r2SCAN+rVV10 gives the (110) surface of Sn5PoTe4 (I4mm) a surface energy of 0.29 J m⁻².

DFT (r2SCAN) gives the (3$\bar{1}$$\bar{2}$1) surface of rhombohedral Mg$_{3}$Zn(O$_{2}$)$_{4}$ (R$\bar{3}$) a surface energy of 1.42 J m⁻².

r2SCAN+rVV10 gives the (112) surface of tetragonal ZnBeS$_{2}$ (P$\bar{4}$m2) a surface energy of 0.73 J m⁻².

DFT (r2SCAN) gives the (120) surface of perovskite CdTiO$_{3}$ (Pnma) a surface energy of 1.04 J m⁻².